| Compound | Space group | Functional | Remark | Result |
|---|---|---|---|---|
| Mn2PtNi9 | No. 164 | DFT-r2SCAN | - | a-axis lattice constant 5.061 Å; length of lattice vector c 6.206 Å; density 10.05 g/cm^3; average nearest-neighbor distance 2.513 Å |
| BeZn3S4 | No. 215 | WC | doubtful: it includes the strain energy of another functional's geometry | formation energy from the elements -0.88 eV/atom |
| Y2Ag2Se3S | No. 8 | DFT-PBEsol | - | static relative permittivity 15.2 |
| Ni5Li | No. 123 | DFT-r2SCAN | - | volume per atom 10.9 Å^3/atom |